We ran r²SCAN+D3(BJ)-ATM+SOC on cubic AlY2Zn (space group Fm-3m) and found that its density of states within about 0.2 eV of the Fermi level is 0.547 states/eV per atom and its mean Fermi velocity is 4.208 10⁵ m/s.
When tetragonal Rh4Sn3Sr2Zn (space group P-4m2) is calculated with HSE06, the formation energy is -0.7 eV per atom.
We ran HSE06 on neutral Ir_{Sc} (11-fold site) in rhombohedral Co2IrSc4 (space group R-3m) (28-atom cell, from the pure elements) (remark: doubtful: it includes the strain energy of another functional's geometry) and found that its formation energy is 0.2 eV.
We ran LDA on Ge substituting for Ta in 2H-TaSe2 (space group P63/mmc) (1 in 8) (remark: doubtful: it includes the strain energy of another functional's geometry) and found that its substitution energy is 3.6 eV.
When neutral V_{N} (site 4 of 4) in triclinic Al2N6NbW3 (space group P1) (36-atom cell) is calculated with HSE12s, the density of states within about 0.4 eV of the Fermi level is 0.197 states/eV per atom.
When the (100) surface of MnPt2Cu6 (space group C2/m) (21.0 Å film) is calculated with r²SCAN (remark: not the ground state), the theoretical band gap is 0.0 eV.
We ran r²SCAN on orthorhombic-I HfO2(010) surface (10.0 Å film) and found that its ionization potential is 7.4 eV.
We ran HSE06 on F_{O} (site 1 of 2) in tetragonal O6TaTi2 (space group P4_2/mnm) (1 in 24) (remark: doubtful: it includes the strain energy of another functional's geometry) and found that its substitution energy is -0.5 eV.
We ran HSE06 on neutral V_{Fe} (site 1 of 2) in orthorhombic Fe6Ga6Y (space group Immm) (26-atom cell) and found that its density of states within about 0.4 eV of the Fermi level is 0.357 states/eV per atom, its spin polarisation near the Fermi level is -12.25 %, its net spin moment of the cell is 28.23 μB and its largest spin moment on one atom is 2.897 μB.
When triclinic In2S2SeSi (space group P-1) is calculated with r²SCAN+rVV10, the theoretical smallest direct gap is 1.715 eV.
We ran r²SCAN on tetragonal Ca2Pt3RhSn4 (space group P-4m2) and found that its density of states within about 0.4 eV of the Fermi level is 0.432 states/eV per atom.
We ran BLYP on In_{Ir} in tetragonal IrOTi3 (space group I4/mcm) (1 in 8) (remark: doubtful: it includes the strain energy of another functional's geometry) and found that its substitution energy is 2.4 eV.
When the (11-20) surface of RbTlZn2Sb2 (space group P-3m1) (4.5 Å film) is calculated with r²SCAN, the electron affinity is 2.9 eV.
When CoNiPt2 (space group P-1) is calculated with WC (remark: doubtful: it includes the strain energy of another functional's geometry), the energy of mixing from NiPt and CoPt in the C2/m structure is -2.694 meV/atom.
We ran SCAN+rVV10 on a two-dimensional crystal of orthorhombic PPdS (space group Pbcn) (2 layers) and found that its electron affinity is 4.5 eV.
When gamma-Y2Si2O7 (space group P21/c) is calculated with SCAN0, the theoretical widest gap near the Fermi level is 7.756 eV and the theoretical gap between filled and empty levels is 7.756 eV.
We ran LDA+U on hexagonal N6VW5 (space group P-6m2) and found that its density of states within about 0.4 eV of the Fermi level is 0.494 states/eV per atom.
We ran PBEsol on monoclinic SeSnTe (space group C2) and found that its formation energy is -0.2 eV per atom.
We ran WC on orthorhombic AlGe3Ni2 (space group C222_1) (remark: doubtful: it includes the strain energy of another functional's geometry) and found that its formation energy is -0.3 eV per atom.
When L12 MnPd3 (space group Pm-3m) is calculated with HSE06 (remark: doubtful: it includes the strain energy of another functional's geometry), the formation energy is -0.5 eV per atom.
When Ba_{Rb} in tetragonal Cs4CuO2RbSe (space group P4/mmm) (1 in 4) is calculated with HSE06 (remark: doubtful: it includes the strain energy of another functional's geometry), the substitution energy is -0.7 eV.
We ran LDA on Mo_{Hf} (site 1 of 3) in monoclinic C4Hf5N (space group C2/m) (1 in 15) and found that its density of states within about 0.4 eV of the Fermi level is 0.211 states/eV per atom.
When orthorhombic NbO8TiW2(010) surface (space group Cmm2) (3.4 Å film) is calculated with PBEsol, the density of states within about 0.2 eV of the Fermi level is 0.658 states/eV per atom.
When a (101) slab of Ge2W (about 12 Å thick) is calculated with PBEsol, the work function is 4.8 eV.